Computed values

[LAK + Boltzmann transport with a constant mean free path] BaAl₂Si₂ (space group Cmcm), r2SCAN-relaxed structure, a < c < b (remark: not checked against measurements): transverse orbital magnetoresistance ratio averaged over three axes for field times mean free path of 100 T nm = 3.4 %, transverse orbital magnetoresistance ratio averaged over three axes for field times mean free path of 1000 T nm = 100 %, longitudinal orbital MR (three-axis average, field × mean free path = 100 T nm) = 1.2 %, longitudinal orbital MR (three-axis average, field × mean free path = 1000 T nm) = 13 %